| crystal | symmetry | case | functional | remark | result |
|---|---|---|---|---|---|
| IGZO (InGaZnO4) | P2/m, monoclinic | P_O, ordered rows of Ga and Zn, defect charge +1, C1 (pseudo-Cs) symmetry | RPBE at r2SCAN's lattice | the structure may be metastable in r2SCAN | bond length P-O (at the defect) 1.722 Å |
| alpha-quartz SiO2 | P3221 | Mg on Si's site next to P on Si's site, charge -1, C1 symmetry | PBEsol at r2SCAN's lattice | - | bond length P-O (the shortest at the defect) 1.479 Å |
| monoclinic hafnium oxide | P21/c, monoclinic | P_O, defect charge +1, O site with CN = 3, C1 point symmetry | HSE06 at r2SCAN's lattice | - | bond length P-O (at the defect) 1.763 Å |